Calculated properties

Q: What does r²SCAN give for InY₃O₄Br₂ (space group P4/mmm, No. 123)?
A: The magnetic moment is 0.00 μB/atom.

Task: estimate the r2SCAN+rVV10 result for schiavinatoite (NbBO₄).
Answer: magnetic moment 0.00 μB/atom

Q: What does r²SCAN give for LaC2 (space group Immm)?
A: The magnetic moment is 0.00 μB/atom.

Task: estimate the r2SCAN+rVV10 result for dysprosium fluorosulfide (DySF) (space group P4/nmm, No. 129) (remark: 4f moments left out).
Answer: magnetic moment 0.00 μB/atom

Task: estimate the r2SCAN+U result for Co2Mn5O8 (space group P21).
Answer: magnetic moment 0.47 μB/atom

Q: What does r²SCAN give for LaV3O9 (space group P21/m)?
A: The magnetic moment is 0.00 μB/atom.

Q: What does r²SCAN give for SnMgAsP (space group Cc, No. 9)?
A: The magnetic moment is 0.00 μB/atom.

Task: estimate the r²SCAN result for BAsO₃ (space group Fdd2, No. 43).
Answer: magnetic moment 0.00 μB/atom